Computed values

## SiH2OH* → SiHOH* + H* on Mo(111)
RPBE//rev-vdW-DF2 results
remark: not checked against measurements
energy of reaction with all species adsorbed separately: -0.18 eV